Simulation summary

Formula  Space group  System  Method  Remark  Result
gaseous Mo(NtBu)2  -  name: bis(tert-butylimido)molybdenum  PBE0-D3(BJ)//ωB97X-D3(BJ)  the singlet is spin-contaminated, so the true gap may differ much; a ground state's spin is unsure  electronic energy of the singlet relative to the triplet 0.08 eV
α-Al$_{2}$O$_{3}$  R$\bar{3}$c  Er-on-Al substitution  DD-RSH-CAM  -  lowest stable charge -2 e
clean Ag(111) surface after uptake of 13.9 Cl atoms/nm²  -  removal of one surface atom as AgCl(g), 0.86 nm² cell  RPBE//r2SCAN+rVV10  not checked against measurements; a rebuilt layer, which a real surface needn't reach; an upper bound  removal energy (at the easiest site found, with any ligands taken from the surface) 1.34 eV
Mo6 cluster adsorbed on monolayer MoTe$_{2}$  -  unreacted with the surface  rev-vdW-DF2  the same calculation in r2SCAN+rVV10 missed its lab check; rests on an intact structure that is metastable against reacting with the surface  energy of the heaped or upright form less the flat-lying form -1.93 eV
3C-SiC  F-43m  Gd on C's site, charge +3, Gd relaxed off the site, no free-carrier scattering  PBEsol (partly with r2SCAN force constants) + T-matrix and Boltzmann transport  the same calculation in r2SCAN missed its lab check on dopants that give free carriers; the defect's scattering is probably a little low; may not be converged in the phonon mesh; rough, as it's largely extrapolated to long waves; from a small supercell, whose images affect the defect strongly  lattice thermal conductivity at 300 K (1e21 defects/cm³) 31.1 W/(m K)
CH$_{3}$C(C)CHCC on Ru(0001) with 11.8 preadsorbed O atoms per nm²  -  1.02 nm² cell  rev-vdW-DF2  -  shortest bond from adsorbate C to surface Ru 2.01 Å; longest C-C bond length within the adsorbate 1.48 Å
polar orthorhombic (Pca21) HfO2 with Lu on 3.12% of the cation sites and Ta on 3.12% of the cation sites  -  stress-free, one quasi-random Hf30LuTaO64 cell, single domain, axis 1 the long one and 3 along the polarization as counted from fluorite  r2SCAN  not checked against measurements  elastic constant C11 379 GPa; elastic constant C22 413 GPa; elastic constant C33 405 GPa; elastic constant C23 132 GPa; elastic constant C13 109 GPa; elastic constant C12 144 GPa
surface reaction HCOOH_ads → COOH_ads + H_ads on single-crystal Ir(111)  -  -  rev-vdW-DF2  -  C-H distance in the transition state (breaking bond) 1.19 Å; magnitude of the transition state's imaginary frequency (rigid slab) 208 cm-1; net Bader charge on the adsorbate in the transition state -0.34 e; zero-point correction to the forward barrier -0.09 eV
clean (100) surface of TiN  -  benzotriazole adsorbed, 1.16 nm² cell  rev-vdW-DF2//r2SCAN+rVV10  not checked against measurements  molecular adsorption energy (negative if bound) -1.30 eV
amorphous InGaZnO4 of low density (4.75 g/cm³)  -  O atom (bonded to 1 In and 2 Ga; 3.82 Å from the defect) at interstitial H (charge -1; as H on metal; nearest metals In at 1.7 Å, Zn at 2.8 Å, Ga at 3.6 Å and Ga at 3.8 Å)  HSE06 on r2SCAN geometries  such values missed their lab check; a learned potential made the glass; usually not the lowest form at this charge  quadrupole coupling C_Q of ¹⁷O 4.14 MHz
a-SiO$_{2}$ with 4.1 OH/nm²  -  etch step (*O)2SiF2 + HF(g) + HF(g) → (*O)SiF3 + *OH + HF(g) (HF breaking the Si-O back bond, with a second HF as the proton's relay; once the site has reacted with 1 HF), at a site where one Si atom starts bonded to F at 1.57, F at 1.57, O at 1.61, O at 1.61 Å, 1.45 nm² cell  ωB97M-V//r2SCAN+rVV10 with a CCSD(T) cluster correction  not checked against measurements; one patch of a glass that a learned potential made; one site of one small amorphous model; the surface is metastable, as it has a lower form  co-adsorption energy of both molecules before reaction (negative if bound) -1.08 eV; reaction energy (from the separated reactants to the separated products) -0.51 eV; reaction energy (from the separated reactants to the adsorbed products, before desorption) -0.82 eV; desorption energy of the gaseous product 0.31 eV
reaction AlH2(acac)* → AlH(acac)* + H* on Al/Ir-terminated IrAl(110)  -  acac: acetylacetonate  optB88-vdW//rev-vdW-DF2  this method puts whole depositions too far uphill; a bond is so stretched that an adsorbate may be little more than its pieces  reaction energy (each species adsorbed separately) -0.17 eV